HISS run on near-interface H interstitial at coherently strained In0.5Ga0.5P on GaAs(001), 5.3 Å into In0.5Ga0.5P from interface 1, charge +1 configuration bonded to 1 P, charge -1 configuration bonded to 1 Ga (remark: one site in one model; shallow levels aren't counted; its depth differs with its charge) finished: lowest-energy charge state with the Fermi level at the GaAs valence band edge = 1 e, stable charge state at the CBM of GaAs = -1 e
HISS run on regular As–As bond with an extra H near the interface of As-terminated GaAs(001) capped by Al2O3, 1.0 Å below the upper Al2O3/As-terminated GaAs(001) interface (interface 1), in the GaAs (remark: one site in one model; shallow levels aren't counted; includes a wider rearrangement of the stack) finished: lowest-energy charge state with the Fermi level at the GaAs valence band edge = 1 e, stable charge state at the CBM of GaAs = -1 e